HfMoN2 [P-3m1] by PBE → formation energy per atom -0.84 eV per atom
ZrGa2-type Al2Ti, (001)-plane biaxial strain: -2.4% by PET-OMAD-S (machine-learned potential) → E_strain 11.43 meV atom⁻¹, direction-averaged in-plane stress σ_ip (positive for tension) -5.185 GPa
Sr2NbTiO6 [P4/mmm], +2.25% shear strain between [110] and [001] by PET-OMat-S (machine-learned potential) → E_strain 1.632 meV atom⁻¹, τ 1.770 GPa
tetragonal NbScSr2O6 [P4/mmm] by SevenNet-0 (machine-learned potential) → bulk elastic modulus 146 GPa